monoclinic Pb$_2$LiNaS$_3$ [No. 8] / HSE06 / calculated band gap: 1.83 eV
MnAl [Pm-3m], (110) surface, 10.3 Å film / PBEsol / calculated band gap: 0.00 eV
SrNi2Si [Pmmn], (100) surface, 7.9 Å film / SG4 / calculated band gap: 0.00 eV
orthorhombic ZnBeS$_2$ [No. 31] / v2-sregTM / calculated band gap: 2.94 eV